Simulation summary

tetragonal Sc2Ti2BiSb (I4mm) by hybrid DFT (HSE06) => density of states within about 0.2 eV of the Fermi level 0.676 states/eV per atom
trigonal Cr6SnSi (P-3) by SCAN+rVV10 => computed band gap 0.00 eV